Within r2SCAN, Y$_{2}$BeMoO$_{7}$ (Cm) is found to have a magnetic moment per atom of 0.00 μ_B/atom.
Within r²SCAN+rVV10, BaPd$_{2}$P$_{4}$ (I4/mmm) is found to have a theoretical band gap of 0.00 eV.